Calculated properties

## thermal ALD of molybdenum films on Mo(111) from MoO2Cl2, with N2H4 as the second reactant, doses: 10 Pa for 2 s then 100 Pa for 10 s, with 5 s purges
a mean-field microkinetic model on rev-vdW-DF2 (worse than guessing on published processes) results
remark: this model missed its lab check; a real surface may go on oxidising; saturation is unsure, as dense layers rebuild the surface; no growth of Mo, with solid MoO2 favoured; that may be false, as this functional puts deposition too far uphill
net Mo deposition per ALD cycle at 200 °C: 0.00 atoms/nm²
net Mo deposition per ALD cycle at 300 °C: 0.0069 atoms/nm²
net Mo deposition per ALD cycle at 400 °C: 0.046 atoms/nm²

## thermal Mo(PF3)6–Si3H8 ALD cycle for MoSi2 on the Mo/Si-terminated (110) face of tetragonal MoSi2, doses: 10 Pa for 2 s then 100 Pa for 10 s, with 5 s purges
a mean-field microkinetic model on rev-vdW-DF2 (worse than guessing on published processes) results
remark: this model missed its lab check; no growth of MoSi2; that may be false, as this functional puts deposition too far uphill
net Mo deposition per ALD cycle at 400 °C: 0.00 atoms/nm²
net Si deposition per ALD cycle at 400 °C: 0.00 atoms/nm²